r²SCAN+rVV10 run on SrLaAgSe3 (space group P21/m) finished: formation energy = -1.8 eV/atom
DFT (r2SCAN) run on LiCe2NiS5 (space group Cmc21) finished: quadrupole coupling size (Ni) = 17.2 MHz, highest NQR line (Ni) = 9.88 MHz
r²SCAN+SOC run on RbLiMnSe2 (space group I-4m2) finished: magnetic anisotropy constant = 0.14 MJ/m³, magnetic anisotropy energy = 0.11 meV per magnetic atom
DFT (r2SCAN) run on Au2InSn (space group Pmmn) finished: electrons per atom (filled shells, Au 5d) = 9.6, band centre from the Fermi level (filled shells, Au 5d) = -5.11 eV, electrons per atom (filled shells, In 5s) = 1.4, band centre from the Fermi level (filled shells, In 5s) = -5.46 eV, electrons per atom (filled shells, In 5p) = 2.0, band centre from the Fermi level (filled shells, In 5p) = -3.50 eV